Computed values

[GGA-PBEsol] NaSrAs (space group F-43m, No. 216): lowest optical phonon at the zone centre (negative if imaginary) = 148.7 cm⁻¹, mean electronic relative permittivity = 6.550, mean lattice thermal conductivity at 300 K = 3.217 W/(m K), mean lattice thermal conductivity at 300 K with a single isotope of each element = 3.221 W/(m K), long-wavelength refractive index (mean over directions) = 2.559, birefringence (extraordinary less ordinary index) = 0.000
[r²SCAN+rVV10] Fr2RbK3H6 (space group Cm, No. 8) (remark: doubtful): mean electron mass = 0.50 electron masses
[r2SCAN meta-GGA] MnPt3O6 (space group Cmmm, No. 65) (remark: not the ground state): net moment = 0.50 μB per atom
[r2SCAN meta-GGA] In4NAs3 (space group R3m, No. 160), (0001) biaxial strain, ε = -0.8% (remark: without LO-TO splitting): top optical phonon = 498 cm⁻¹
[r2SCAN meta-GGA] GaAl3P2Bi2 (space group R3m): lowest optical phonon at the zone centre (negative if imaginary) = 31.16 cm⁻¹
[PBEsol0] LuAlTa2O8 (space group Cmmm): calculated smallest direct gap = 4.824 eV
[DFT-LDA] Rb2NaAgTiSe4 (space group C222, No. 21): volume = 28.5 Å³ per atom
[BEEF-vdW] BaAl2AgGe (space group I4mm, No. 107): density of states within about 0.2 eV of the Fermi level = 0.266 states/eV per atom
[r2SCAN meta-GGA] La4Ni4As2SbP (space group Imm2, No. 44): density of states within about 0.4 eV of the Fermi level = 0.492 states/eV per atom, highest zone-centre vibration of the computed cell = 326.8 cm⁻¹
[DFT-LDA] LiHfRhSi (space group F-43m, No. 216): volume = 13.9 Å³ per atom
[GGA-PBEsol] K6OTe2 (space group P-3m1, No. 164): calculated smallest direct gap = 1.601 eV
[DFT-LDA] Sc2Zn (space group I4/mmm, No. 139): energy of formation = -0.23 eV per atom
[BEEF-vdW] MgTi2Ta (space group Cmmm, No. 65): energy of formation = 0.08 eV per atom
[GGA-PBEsol] Ag2ZnSiO4 (space group I-4, No. 82) (remark: without LO-TO splitting): top optical phonon = 859 cm⁻¹
[optB88-vdW] Ga2Al2N3Sb (space group C2, No. 5) (remark: doubtful: it includes the strain energy of another functional's geometry): energy of formation = -0.46 eV per atom
[r2SCAN meta-GGA] PtAgCu2 (space group P4mm, No. 99): volume = 13.8 Å³ per atom
[r2SCAN meta-GGA] Mg2ZnCdPt2O8 (space group Imm2), -0.5% uniaxial strain along [010]: energy relative to the unstrained cell = 0.200 meV/atom, uniaxial stress, positive in tension = -1.103 GPa
[HSE06 hybrid DFT] BaSrPd2Ag (space group C2): volume = 26.2 Å³ per atom
[DFT-LDA] SrHgIn2Ge (space group I4mm, No. 107), (110) biaxial strain, ε = -1.6%: density of states within about 0.2 eV of the Fermi level = 0.304 states/eV per atom
[r2SCAN meta-GGA] La2YScO6 (space group P-6m2, No. 187): density = 4.282 g/cm³, mean distance to the nearest neighbour = 2.264 Å, lattice constant a = 6.070 Å, lattice constant c = 6.169 Å, mean distance from Y to its 6 nearest neighbours = 2.275 Å, mean distance from Sc to its 6 nearest neighbours = 2.215 Å
[HSE06+D3(BJ)] TaF4 (space group I4/mmm, No. 139), (001) in-plane biaxial strain of -3%, no out-of-plane cell relaxation: lowest optical phonon at the zone centre (negative if imaginary) = 103.8 cm⁻¹
[SevenNet-0 (machine-learned potential)] BaSrAu2Si4P6 (space group Pm, No. 6): energy of formation = -0.50 eV per atom
[OFR2] SrHN (space group I4mm, No. 107): calculated smallest direct gap = 2.000 eV
[DFT-LDA] BiSbS2F2 (space group Pmn21, No. 31) (remark: doubtful: the cell and its end members may not have kept one structure): energy of mixing from BiSF and SbSF in the Pnma structure = 2.842 meV/atom
[DFT-LDA] RbNaZn2P2 (space group P-3m1): volume = 21.4 Å³ per atom
[GGA-PBEsol] YZnNiSn2 (space group I-4m2), on the lattice of YZnNiGe2 (remark: without LO-TO splitting): top optical phonon = 301 cm⁻¹
[r2SCAN meta-GGA] CaSn2S3 (space group I4/mmm, No. 139): mean electron mass = 0.12 electron masses
[r2SCAN meta-GGA] ScInAl2N4 (space group R-3m, No. 166), pressurized to 2.5 GPa: change in volume = -1.037 %
[rev-vdW-DF2] TiCuAu (space group I4mm, No. 107): density of states within about 0.2 eV of the Fermi level = 0.635 states/eV per atom, mean Fermi velocity = 1.953 10⁵ m/s, spin polarisation near the Fermi level = 13.01 %, largest spin moment on one atom = 0.243 μB
[TPSS] CaPb2SnTe4 (space group P4/mmm, No. 123), (001) biaxial strain, ε = +2.4%: energy relative to the unstrained cell = 12.19 meV/atom, mean in-plane stress, positive in tension = 2.347 GPa
[r2SCAN meta-GGA] Rb2PbZnF6 (space group Fm-3m, No. 225): density = 5.307 g/cm³, mean distance to the nearest neighbour = 2.291 Å, lattice constant a = 8.869 Å, mean distance from the Pb site to its 6 nearest neighbours = 2.403 Å
[DD-RSH-CAM] NaLiMgSe2 (space group P3m1): calculated smallest direct gap = 3.783 eV